formula, system, method, remark, ΔE_ads relative to the clean surface (positive = weaker adsorption) [eV]
NH3 adsorbed on C6H6-precovered Mo(110) with 1.1 C6H6 per nm², surface cell area 1.75 nm², optB88-vdW//rev-vdW-DF2, the same calculation in rev-vdW-DF2 missed its lab check on clean surfaces; the clean surface's cell may differ in width, 0.09